* Y₂Co₂Sn (space group Cmmm, orthorhombic): r²SCAN n(Y 4d) per atom summed over filled states 2.1, band center ε_4d − E_F of occupied Y states -2.12 eV, n(Co 3d) per atom summed over filled states 7.8, band center ε_3d − E_F of occupied Co states -2.26 eV, n(Sn 5s) per atom summed over filled states 1.4, band center ε_5s − E_F of occupied Sn states -7.53 eV
* Y₅Cu₂Ag (space group I4/mcm, tetragonal): r²SCAN n(Y 4d) per atom summed over filled states 2.1, band center ε_4d − E_F of occupied Y states -1.46 eV, n(Cu 3d) per atom summed over filled states 9.7, band center ε_3d − E_F of occupied Cu states -3.38 eV, n(Ag 4d) per atom summed over filled states 9.7, band center ε_4d − E_F of occupied Ag states -5.06 eV
* Sr2Au4InSi3 (space group P-4m2): r²SCAN n(Au 5d) per atom summed over filled states 9.6, band center ε_5d − E_F of occupied Au states -5.32 eV, n(In 5s) per atom summed over filled states 1.3, band center ε_5s − E_F of occupied In states -5.80 eV, n(In 5p) per atom summed over filled states 2.4, band center ε_5p − E_F of occupied In states -3.44 eV
* Ca₂Pt₄Ge₃Si (space group P4̄m2, tetragonal): r²SCAN n(Si 3p) per atom summed over filled states 3.0, band center ε_3p − E_F of occupied Si states -3.94 eV
* MoCr₅ (space group Cmmm, orthorhombic): r²SCAN n(Mo 4d) per atom summed over filled states 5.3, band center ε_4d − E_F of occupied Mo states -2.88 eV, n(Cr 3d) per atom summed over filled states 5.0, band center ε_3d − E_F of occupied Cr states -2.47 eV
* CaCoRuP₂ (space group I4̄m2, tetragonal): r²SCAN n(Co 3d) per atom summed over filled states 8.0, band center ε_3d − E_F of occupied Co states -2.18 eV, n(Ru 4d) per atom summed over filled states 7.5, band center ε_4d − E_F of occupied Ru states -3.60 eV, n(P 3p) per atom summed over filled states 3.8, band center ε_3p − E_F of occupied P states -4.78 eV
* LaRh₂Al₉ (space group P6/mmm, hexagonal): r²SCAN n(Al 3p) per atom summed over filled states 2.1, band center ε_3p − E_F of occupied Al states -4.03 eV
* Y3Fe7Ga2 (space group R-3m): r²SCAN n(Y 4d) per atom summed over filled states 2.3, band center ε_4d − E_F of occupied Y states -1.83 eV, n(Fe 3d) per atom summed over filled states 6.7, band center ε_3d − E_F of occupied Fe states -2.27 eV, n(Ga 4s) per atom summed over filled states 1.2, band center ε_4s − E_F of occupied Ga states -6.74 eV
* CsBaHgBr₅ (space group C2/c, monoclinic): r²SCAN+rVV10 n(Br 4p) per atom summed over filled states 5.7, occupied Br 4p band center relative to the valence band maximum -0.83 eV
* Ca₂Pd₄AgSb₃ (space group P4̄m2, tetragonal): r²SCAN n(Pd 4d) per atom summed over filled states 9.4, band center ε_4d − E_F of occupied Pd states -3.22 eV, n(Ag 4d) per atom summed over filled states 9.9, band center ε_4d − E_F of occupied Ag states -4.71 eV, n(Sb 5s) per atom summed over filled states 1.6, band center ε_5s − E_F of occupied Sb states -9.90 eV
* La₆Pt₁₃Al₄ (space group Im3̄m, cubic): r²SCAN n(La 5d) per atom summed over filled states 2.1, band center ε_5d − E_F of occupied La states -3.42 eV, n(La 4f) per atom summed over filled states 0.2, band center ε_4f − E_F of occupied La states -3.06 eV, n(Pt 5d) per atom summed over filled states 8.9, band center ε_5d − E_F of occupied Pt states -3.75 eV
* MgCu₅Al₇ (space group Imm2, orthorhombic): r²SCAN n(Cu 3d) per atom summed over filled states 9.7, band center ε_3d − E_F of occupied Cu states -4.08 eV, n(Al 3p) per atom summed over filled states 2.5, band center ε_3p − E_F of occupied Al states -4.18 eV